Calculations on F6NiTl2Zn [No. 123] with r2SCAN+U yield a density of states effective mass for electrons of 0.90 m0, an effective conduction band density of states (300 K) of 2.1e+19 cm^-3, a gap to the next-higher conduction band in the same spin channel of 0.10 eV, a hole effective mass m_p* of 2.0 m0, a valence band DOS mass of 5.3 m0 and a valence band effective density of states N_v at 300 K of 3e+20 cm^-3.

With DFT (r2SCAN), we obtain for BaFPZn [No. 129] a density of states effective mass for electrons of 0.40 m0, an effective conduction band density of states (300 K) of 6.5e+18 cm^-3, an energy separation between the two lowest conduction bands of 1.12 eV, a hole effective mass m_p* of 0.62 m0, a valence band DOS mass of 3.2 m0 and a valence band effective density of states N_v at 300 K of 1.5e+20 cm^-3.

Calculations on Na3TiV3O8 [C2/m] with r2SCAN+U yield a density of states effective mass for electrons of 1.7 m0, an effective conduction band density of states (300 K) of 5.6e+19 cm^-3, a gap to the next-higher conduction band in the same spin channel of 0.42 eV, a spin splitting between the conduction band edges of 0.08 eV, a hole effective mass m_p* of 2.9 m0 and a valence band DOS mass of 2.4 m0.

Calculations on Cl2I4K2Te [No. 12] with r2SCAN+rVV10 yield a density of states effective mass for electrons of 0.47 m0, an effective conduction band density of states (300 K) of 8e+18 cm^-3, an energy separation between the two lowest conduction bands of 0.89 eV, a hole effective mass m_p* of 1.2 m0, a valence band DOS mass of 3.5 m0 and a valence band effective density of states N_v at 300 K of 1.6e+20 cm^-3.

Calculations on O14RhSi2Sr8 [No. 5] with DFT (r2SCAN) yield a density of states effective mass for electrons of 20 m0, an effective conduction band density of states (300 K) of 2.2e+21 cm^-3, a gap to the next-higher conduction band in the same spin channel of 1.81 eV, a hole effective mass m_p* of 48 m0, a valence band DOS mass of 14 m0 and a valence band effective density of states N_v at 300 K of 1.4e+21 cm^-3.

Calculations on Sr2BiCmO6 [No. 14] with DFT (r2SCAN) yield a density of states effective mass for electrons of 0.56 m0, an effective conduction band density of states (300 K) of 1.1e+19 cm^-3, a gap to the next-higher conduction band in the same spin channel of 0.04 eV, a hole effective mass m_p* of 2.3 m0, a valence band DOS mass of 3.8 m0 and a valence band effective density of states N_v at 300 K of 1.9e+20 cm^-3.

Calculations on BrCa6I2N3 [No. 164] with DFT (r2SCAN) yield a density of states effective mass for electrons of 1.5 m0, an effective conduction band density of states (300 K) of 4.4e+19 cm^-3, an energy separation between the two lowest conduction bands of 0.06 eV, a hole effective mass m_p* of 4.9 m0, a valence band DOS mass of 5.9 m0 and a valence band effective density of states N_v at 300 K of 3.6e+20 cm^-3.

With DFT (r2SCAN), we obtain for LaRhIrO6 [P-31c] a density of states effective mass for electrons of 6.5 m0, an effective conduction band density of states (300 K) of 4.1e+20 cm^-3, a gap to the next-higher conduction band in the same spin channel of 0.18 eV, a hole effective mass m_p* of 3.9 m0, a valence band DOS mass of 6.6 m0 and a valence band effective density of states N_v at 300 K of 4.3e+20 cm^-3.

With DFT (r2SCAN), we obtain for Na2MgS2 [Ibam] a density of states effective mass for electrons of 0.30 m0, an effective conduction band density of states (300 K) of 4.2e+18 cm^-3, an energy separation between the two lowest conduction bands of 1.29 eV, a hole effective mass m_p* of 2.2 m0, a valence band DOS mass of 5.6 m0 and a valence band effective density of states N_v at 300 K of 3.3e+20 cm^-3.

Calculations on As4Be5K2 [No. 63] with DFT (r2SCAN) yield a density of states effective mass for electrons of 0.48 m0, an effective conduction band density of states (300 K) of 8.3e+18 cm^-3, an energy separation between the two lowest conduction bands of 0.32 eV, a hole effective mass m_p* of 0.44 m0, a valence band DOS mass of 1.2 m0 and a valence band effective density of states N_v at 300 K of 3.5e+19 cm^-3.

Calculations on In5S7Tl [No. 11] with DFT (r2SCAN) yield a density of states effective mass for electrons of 0.48 m0, an effective conduction band density of states (300 K) of 8.2e+18 cm^-3, an energy separation between the two lowest conduction bands of 0.00 eV, a hole effective mass m_p* of 0.60 m0, a valence band DOS mass of 0.64 m0 and a valence band effective density of states N_v at 300 K of 1.3e+19 cm^-3.

With DFT (r2SCAN), we obtain for CsMnRu2O8 [P-1] a density of states effective mass for electrons of 5.4 m0, an effective conduction band density of states (300 K) of 3.2e+20 cm^-3, a gap to the next-higher conduction band in the same spin channel of 0.09 eV, a hole effective mass m_p* of 2.3 m0, a valence band DOS mass of 3.8 m0 and a valence band effective density of states N_v at 300 K of 1.8e+20 cm^-3.

Calculations on C17H15N2O2 [Cc] with r2SCAN+rVV10 yield a density of states effective mass for electrons of 8.0 m0, an effective conduction band density of states (300 K) of 5.6e+20 cm^-3, a gap to the next-higher conduction band in the same spin channel of 0.00 eV, a spin splitting between the conduction band edges of 1.28 eV, a hole effective mass m_p* of 15 m0 and a valence band DOS mass of 4.9 m0.

With DFT (r2SCAN), we obtain for Ba2MgF6 [I4/mmm] a density of states effective mass for electrons of 0.69 m0, an effective conduction band density of states (300 K) of 1.4e+19 cm^-3, an energy separation between the two lowest conduction bands of 0.47 eV, a hole effective mass m_p* of 4.7 m0, a valence band DOS mass of 20 m0 and a valence band effective density of states N_v at 300 K of 2.2e+21 cm^-3.

With DFT (r2SCAN), we obtain for As2Cs4O7 [No. 5] a density of states effective mass for electrons of 0.48 m0, an effective conduction band density of states (300 K) of 8.4e+18 cm^-3, an energy separation between the two lowest conduction bands of 1.69 eV, a hole effective mass m_p* of 16 m0, a valence band DOS mass of 13 m0 and a valence band effective density of states N_v at 300 K of 1.1e+21 cm^-3.

With r2SCAN+rVV10, we obtain for FrGdSe3Zn [No. 63] a density of states effective mass for electrons of 1.1 m0, an effective conduction band density of states (300 K) of 2.7e+19 cm^-3, a gap to the next-higher conduction band in the same spin channel of 0.00 eV, a hole effective mass m_p* of 0.79 m0, a valence band DOS mass of 1.4 m0 and a valence band effective density of states N_v at 300 K of 4.2e+19 cm^-3.